r2SCAN run on P2Ru2Sc (space group I4/mmm) finished: cell parameter a = 3.992 Å, cell parameter along the c axis = 9.213 Å, density = 6.989 g/cm3, average nearest-neighbour interatomic distance = 2.433 Å
r2SCAN run on Cd3Mg3Se2Te4 (space group P3m1) finished: directional harmonic mean hole mass ⟨1/mh*⟩⁻¹ = 0.365 m_0, Hill shear modulus = 14.54 GPa, Hill Young's modulus EH = 39.09 GPa, elastic modulus C11 = 62.64 GPa, elastic modulus C12 = 34.04 GPa
PBEsol+SOC run on RbSe2Yb (space group R-3m), using the RbEuSe2 cell parameters (remark: 4f levels left out) finished: computed Eg = 1.95 eV
HSE06 run on GaInK2Te4 (space group I-4), I-4-ordered, unlike-pair fraction 100% finished: cell parameter a = 7.954 Å, cell parameter along the c axis = 9.922 Å, density = 4.091 g/cm3, average nearest-neighbour interatomic distance = 2.869 Å
PBEsol run on holmium monoselenide (HoSe) (space group I4/mmm), +3% strain along [100], no Poisson relaxation (remark: doubtful) finished: density of states within about 0.4 eV of the Fermi energy = 2.784 states/eV per atom, strain energy = -15.21 meV atom⁻¹
r²SCAN+rVV10 run on IrMo3Rh4 (space group Cmm2) finished: density of states within about 0.2 eV of the Fermi energy = 0.886 states/eV per atom
HSE06 run on BeHg3S4 (space group P-43m) finished: computed Eg = 1.35 eV
SevenNet-l3i5 (machine-learned potential) run on VAu (space group P4/mmm), -3% uniaxial strain along [001] finished: V/N = 15.9 A^3/atom